First-principles data

NaLi4H5 (R-3m) by r²SCAN -> density 1.01 g/cm^3, formation energy with respect to competing phases 31 meV per atom, atomization energy per atom 2.31 eV per atom
C14 Laves phase KAu$_2$ by r²SCAN -> density 10.51 g/cm^3, formation energy with respect to competing phases -1 meV per atom, atomization energy per atom 2.90 eV per atom, D(E$_F$) 0.23 per eV per atom
CuMg4O5 (C2/m) by r2SCAN+U -> density 4.26 g/cm^3, formation energy with respect to competing phases 21 meV per atom
Er$_{16}$Ru$_3$Rh$_3$Pt$_{42}$ intermetallic (R3m) by r²SCAN -> density 17.82 g/cm^3, formation energy with respect to competing phases 40 meV per atom, D(E$_F$) 0.69 per eV per atom
Mn$_2$CoSn intermetallic (Imm2) by r²SCAN -> density 7.91 g/cm^3, formation energy with respect to competing phases 142 meV per atom, atomization energy per atom 3.64 eV per atom, D(E$_F$) 0.56 per eV per atom
Re3CoSi4 (R3) by r²SCAN -> density 11.67 g/cm^3, formation energy with respect to competing phases 61 meV per atom, atomization energy per atom 6.07 eV per atom, D(E$_F$) 0.44 per eV per atom
ThNF (Pnma) by optB86b-vdW -> density 9.50 g/cm^3, formation energy with respect to competing phases 34 meV per atom
thorium telluride (ThTe$_2$) (P$\bar{6}$2m) by r2SCAN+D4 -> density 8.59 g/cm^3, formation energy with respect to competing phases -42 meV per atom, D(E$_F$) 0.04 per eV per atom
silver copper oxide (AgCu$_6$O$_8$) (Fm$\bar{3}$m) by r²SCAN -> density 5.38 g/cm^3, formation energy with respect to competing phases 86 meV per atom, atomization energy per atom 3.83 eV per atom, D(E$_F$) 0.48 per eV per atom
Ni11Mn2O13 (P-1) by r2SCAN+U -> density 6.54 g/cm^3, formation energy with respect to competing phases 10 meV per atom
InGa$_3$(BO$_3$)$_4$ (R32) by r2SCAN+rVV10 -> density 4.98 g/cm^3, formation energy with respect to competing phases 38 meV per atom, atomization energy per atom 5.91 eV per atom
iridium vanadium oxide (Ir$_2$VO$_6$) (P4$_2$/mnm) by r²SCAN -> density 9.46 g/cm^3, formation energy with respect to competing phases 16 meV per atom, atomization energy per atom 5.50 eV per atom, D(E$_F$) 0.33 per eV per atom
tin arsenide (SnAs) (P6$_3$/mmc) by r2SCAN+rVV10 -> density 5.49 g/cm^3, atomization energy per atom 3.32 eV per atom, D(E$_F$) 0.046 per eV per atom
rubidium hafnium oxide (RbHfO$_3$) (Pm$\bar{3}$m) by r²SCAN -> density 7.03 g/cm^3, formation energy with respect to competing phases 162 meV per atom, atomization energy per atom 5.77 eV per atom, D(E$_F$) 0.55 per eV per atom
In$_3$Se$_4$S (P1) by r2SCAN+rVV10 -> density 5.55 g/cm^3, atomization energy per atom 3.29 eV per atom
Zr24Sn7RuO64 (Cm) by r²SCAN -> density 6.42 g/cm^3, formation energy with respect to competing phases 66 meV per atom, atomization energy per atom 6.78 eV per atom
CaNiSi (Pnma) by r²SCAN -> density 4.15 g/cm^3
Zr$_3$NiCu$_4$ intermetallic (P4/mmm) by r²SCAN -> density 7.81 g/cm^3, formation energy with respect to competing phases 92 meV per atom, atomization energy per atom 4.82 eV per atom, D(E$_F$) 0.46 per eV per atom
rhenium technetium carbide (Re$_4$TcC$_3$) (P$\bar{6}$m2) by GGA-PBEsol -> density 16.66 g/cm^3, formation energy with respect to competing phases 20 meV per atom, D(E$_F$) 0.27 per eV per atom
thallium zinc telluride (Tl$_2$ZnTe$_2$) (P4$_2$/mcm) by r2SCAN+rVV10 -> density 7.36 g/cm^3, formation energy with respect to competing phases 61 meV per atom, atomization energy per atom 2.64 eV per atom
platinum silicide (PtSi) (P6$_3$/mmc) by r²SCAN -> density 11.71 g/cm^3, formation energy with respect to competing phases 97 meV per atom, atomization energy per atom 5.77 eV per atom, D(E$_F$) 0.31 per eV per atom [measured: PtSi (MnP type, Pnma): density = 12.394 g/cm³ (X-ray density)]
Zn2As2O7 (Fdd2) by r²SCAN -> density 4.85 g/cm^3, formation energy with respect to competing phases 3 meV per atom, atomization energy per atom 4.08 eV per atom
calcium manganese chromium oxide (CaMnCrO$_4$) (Pc) by r2SCAN+U -> density 4.78 g/cm^3, formation energy with respect to competing phases 31 meV per atom
lanthanum nickel nitride (La$_{48}$Ni$_{15}$N) (Cm) by r²SCAN -> density 6.46 g/cm^3, formation energy with respect to competing phases 11 meV per atom, atomization energy per atom 4.31 eV per atom, D(E$_F$) 0.97 per eV per atom